Computed values

Within r2SCAN+rVV10, spinel mercury indium sulfide is found to have a bulk modulus B of 76 GPa.
Within r2SCAN+rVV10, Na₂In₃ZrTe₆ (sodium indium zirconium telluride) (R3̄m) is found to have a bulk modulus B of 40 GPa.
Within r²SCAN, HfP2O7 (P-1) is found to have a bulk modulus B of 46 GPa.
Ni5AlTe2 (I4/mmm) was studied in r2SCAN+rVV10, where its bulk modulus B equals 50 GPa.
Within r²SCAN, the Co-Pt compound Co₅Pt₄ (Fm3̄m) is found to have a bulk modulus B of 226 GPa.
Ge₂TeI₂ (R3̄m) was studied in r²SCAN, where its bulk modulus B equals 17 GPa.
Within r2SCAN+rVV10, MgGa2Te2Se2 (R-3m) is found to have a bulk modulus B of 32 GPa.
Within r²SCAN, Cs4TiSiAs4 (I222) is found to have a bulk modulus B of 19 GPa.
As measured, V2O5 (Pmmn) has a bulk modulus of 50 GPa. Within r2SCAN+rVV10, V2O5 (P4/n) is found to have a bulk modulus B of 41 GPa.
Within r²SCAN, AlSiO₂N (Pca2₁) is found to have a bulk modulus B of 109 GPa.
Within r²SCAN, Pt₂ThSe₄ (platinum thorium selenide) (P4₂/mmc) is found to have a bulk modulus B of 67 GPa.
Within r²SCAN, Pb₇Mn₂Si₆O₂₁ (R3c) is found to have a bulk modulus B of 54 GPa.
Within r²SCAN, YTaRu₃OsSn₂ (Pmm2) is found to have a bulk modulus B of 203 GPa.
Within r²SCAN, Rb₄Pt₃S₅ (rubidium platinum sulfide) (P6₃/mcm) is found to have a bulk modulus B of 28 GPa.
Within r²SCAN, Li3MgCu2GaSi (P-4m2) is found to have a bulk modulus B of 72 GPa.
Mg2ReNi6H9 (P-31m) was studied in r²SCAN, where its bulk modulus B equals 157 GPa.